* ferroelectric orthorhombic ZrO$_{2}$: r2SCAN (remark: with a line 67% as strong at 287 cm⁻¹) frequency of the most intense Raman mode in the 120–400 cm⁻¹ range 122 cm⁻¹
* Si$_{2}$OS$_{3}$ (P$\bar{3}$1m), window: 120 400: r2SCAN frequency of the most intense Raman mode in the 120–400 cm⁻¹ range 297 cm⁻¹, Raman efficiency of the most intense line between 120 and 400 cm⁻¹ 493.4 10⁻⁹ per cm and steradian, total Raman efficiency S$_{tot}$ in the 120–400 cm⁻¹ window without LO lines 805.5 10⁻⁹ per cm and steradian, peak area of the strongest Raman mode in the 120–400 cm⁻¹ region normalized to the area of the entire spectrum 53 %, highest zone-centre vibrational wavenumber excluding the longitudinal-optical (LO) shift 1166 cm⁻¹
* RuN$_{3}$F$_{2}$ (P$\bar{1}$): r²SCAN+rVV10 (remark: with a line 77% as strong at 152 cm⁻¹) frequency of the most intense Raman mode in the 120–400 cm⁻¹ range 124 cm⁻¹
* CaV$_{4}$O$_{11}$ (Cmcm), window: 120 400: r2SCAN frequency of the most intense Raman mode in the 120–400 cm⁻¹ range 153 cm⁻¹, Raman efficiency of the most intense line between 120 and 400 cm⁻¹ 708.2 10⁻⁹ per cm and steradian, total Raman efficiency S$_{tot}$ in the 120–400 cm⁻¹ window without LO lines 1604.0 10⁻⁹ per cm and steradian, peak area of the strongest Raman mode in the 120–400 cm⁻¹ region normalized to the area of the entire spectrum 23 %, highest zone-centre vibrational wavenumber excluding the longitudinal-optical (LO) shift 1085 cm⁻¹